First-principles data

Q: What does r²SCAN give for CaTe2O7 (space group P3121)?
A: The total magnetic moment per atom is 0.00 μB/atom.

Task: estimate the r²SCAN result for Bi2Hf24Zr11Ge11O96 (space group P1).
Answer: atomic volume 11.0 Å^3/atom

Q: What does r2SCAN+rVV10 give for Ta6C2NCl6 (space group P-31m, #162)?
A: The ΔE_f is -1.13 eV atom⁻¹.

Task: estimate the r2SCAN+rVV10 result for AlTe (aluminum monotelluride) (space group C2/m, #12).
Answer: calculated E_g (direct) 1.95 eV

Q: What does r²SCAN give for a (110)-oriented surface of Ca2Al2O5 (dicalcium aluminate) (space group Pbam, #55)?
A: The E_surf is 1.09 J/m2.

Task: estimate the r2SCAN+rVV10 result for the (010) surface of Cs2CaSnI6 (space group P21/c) (remark: perhaps lowered by a distortion).
Answer: E_surf 0.22 J/m2

Q: What does r²SCAN give for Ni2CuSb2 (space group P-6m2)?
A: The ΔE_f is 0.10 eV atom⁻¹.

Task: estimate the r2SCAN+rVV10 result for Mg4GeBiI (space group P-3m1, #164).
Answer: modulus of rigidity (G) 19 GPa and Young's modulus of elasticity 47 GPa

Task: estimate the r²SCAN result for KSr3Ir6O19 (space group R3).
Answer: ΔE_f -1.43 eV atom⁻¹

Q: What does HSE06 with spin-orbit coupling where it matters, over all directions give for Zn4Sb2O9 (space group P-3c1, #165) (carriers: electrons)?
A: The effective mass of electrons is 0.26 m_e.

Task: estimate the r²SCAN result for Co2FeSi (space group Fm-3m, #225).
Answer: calculated density 7.63 g/cm³, energy above the lowest-energy combination of other phases -54 meV per atom, E_coh 5.11 eV atom⁻¹ and DOS at E_F 0.17 per eV per atom

Task: estimate the r²SCAN result for Y2Ir6B (space group Fm-3m, #225).
Answer: calculated density 16.15 g/cm³, energy above the lowest-energy combination of other phases -9 meV per atom, E_coh 7.06 eV atom⁻¹ and DOS at E_F 0.40 per eV per atom